Simulation summary

Task: estimate the HSE06+SOC result for Hf2Pt2InSb (space group I-42d, tetragonal).
Answer: Seebeck coefficient Sa of the undoped material at 600 K -2 μV/K, Seebeck coefficient Sa of the undoped material at 900 K -43 μV/K, Seebeck coefficient Sc of the undoped material at 600 K -86 μV/K and Seebeck coefficient Sc of the undoped material at 900 K -73 μV/K

Task: estimate the r²SCAN+SOC result for CsAgCl3 (space group I4/mmm, tetragonal) (remark: The undoped crystal's own electrons and holes change the coefficient by 10 μV/K or more up to 10²¹ per cm³ at 300 K, up to 10²¹ at 600 K and up to 10²¹ at 900 K, and the second set's often at heavier doping and lower temperature too. Those values, of which some even have their sign reversed, hang on the overlap, and on giving electrons and holes the same relaxation time. r2SCAN can close a real gap. HSE06 gives these bands no gap).
Answer: Seebeck coefficient Sa of the undoped material at 300 K -11 μV/K, Seebeck coefficient Sa of the undoped material at 600 K -20 μV/K, Seebeck coefficient Sa of the undoped material at 900 K -19 μV/K, Seebeck coefficient Sc of the undoped material at 300 K 2 μV/K, Seebeck coefficient Sc of the undoped material at 600 K 2 μV/K and Seebeck coefficient Sc of the undoped material at 900 K 3 μV/K

Task: estimate the r²SCAN+SOC result for SrAs3 (space group C2/m) (remark: The undoped crystal's own electrons and holes change the coefficient by 10 μV/K or more up to 10²⁰ per cm³ at 300 K, up to 10²⁰ at 600 K and up to 10²⁰ at 900 K, and the second set's often at heavier doping and lower temperature too. Those values, of which some even have their sign reversed, hang on the overlap, and on giving electrons and holes the same relaxation time. r2SCAN can close a real gap).
Answer: Seebeck coefficient α (undoped, direction of maximum σ, T = 300 K) 30 μV/K, Seebeck coefficient α (undoped, direction of maximum σ, T = 600 K) 30 μV/K, Seebeck coefficient α (undoped, direction of maximum σ, T = 900 K) 22 μV/K, thermoelectric power of the undoped crystal along its second-best conducting axis at 300 K -12 μV/K, thermoelectric power of the undoped crystal along its second-best conducting axis at 600 K -29 μV/K and thermoelectric power of the undoped crystal along its second-best conducting axis at 900 K -43 μV/K

Task: estimate the r²SCAN+SOC result for Sr3GaN3 (space group P63/m) (remark: The undoped crystal's own electrons and holes change the coefficient by 10 μV/K or more up to 10¹⁹ per cm³ at 900 K, and the second set's often at heavier doping and lower temperature too. Those values, of which some even have their sign reversed, hang on the gap, and on giving electrons and holes the same relaxation time. r2SCAN usually makes a gap too narrow. HSE06 gives these bands a gap of 1.43 eV).
Answer: Seebeck coefficient Sa of the undoped material at 600 K -732 μV/K, Seebeck coefficient Sa of the undoped material at 900 K -487 μV/K, Seebeck coefficient Sc of the undoped material at 600 K -120 μV/K and Seebeck coefficient Sc of the undoped material at 900 K -110 μV/K

Task: estimate the r²SCAN+SOC result for CaBe2P2 (space group P-3m1, trigonal) (remark: The undoped crystal's own electrons and holes change the coefficient by 10 μV/K or more up to 10¹⁸ per cm³ at 900 K, and the second set's often at heavier doping and lower temperature too. Those values hang on the gap, and on giving electrons and holes the same relaxation time. r2SCAN usually makes a gap too narrow. HSE06 gives these bands a gap of 1.36 eV).
Answer: Seebeck coefficient Sa of the undoped material at 600 K -109 μV/K, Seebeck coefficient Sa of the undoped material at 900 K -100 μV/K, Seebeck coefficient Sc of the undoped material at 600 K 758 μV/K and Seebeck coefficient Sc of the undoped material at 900 K 543 μV/K

Task: estimate the r²SCAN+SOC result for ZnIn2Se2S2 (space group P1, triclinic).
Answer: Seebeck coefficient α (undoped, direction of maximum σ, T = 900 K) -433 μV/K, thermoelectric power of the undoped crystal along its second-best conducting axis at 900 K -678 μV/K and Seebeck coefficient α without doping (third most conductive axis, T = 900 K) -744 μV/K

Task: estimate the r²SCAN+SOC result for Bi2AsS2 (space group C2/m, monoclinic) (remark: The undoped crystal's own electrons and holes change the coefficient by 10 μV/K or more up to 10¹⁹ per cm³ at 300 K, up to 10¹⁹ at 600 K and up to 10²⁰ at 900 K, and the second set's often at heavier doping and lower temperature too. Those values, of which some even have their sign reversed, hang on the gap, and on giving electrons and holes the same relaxation time. r2SCAN usually makes a gap too narrow. HSE06 gives these bands a gap of 0.12 eV).
Answer: Seebeck coefficient α (undoped, direction of maximum σ, T = 300 K) -120 μV/K, Seebeck coefficient α (undoped, direction of maximum σ, T = 600 K) -128 μV/K, Seebeck coefficient α (undoped, direction of maximum σ, T = 900 K) -144 μV/K, thermoelectric power of the undoped crystal along its second-best conducting axis at 300 K 103 μV/K, thermoelectric power of the undoped crystal along its second-best conducting axis at 600 K 108 μV/K and thermoelectric power of the undoped crystal along its second-best conducting axis at 900 K 109 μV/K

Task: estimate the r²SCAN+SOC result for PtGe2Te2Se2 (space group C2/m) (remark: The undoped crystal's own electrons and holes change the coefficient by 10 μV/K or more up to 10¹⁸ per cm³ at 300 K, up to 10¹⁹ at 600 K and up to 10²⁰ at 900 K, and the second set's often at heavier doping and lower temperature too. Those values, of which some even have their sign reversed, hang on the gap, and on giving electrons and holes the same relaxation time. r2SCAN usually makes a gap too narrow. HSE06 gives these bands a gap of 0.40 eV).
Answer: intrinsic Seebeck coefficient at 300 K -103 μV/K, intrinsic Seebeck coefficient at 600 K -43 μV/K and intrinsic Seebeck coefficient at 900 K -25 μV/K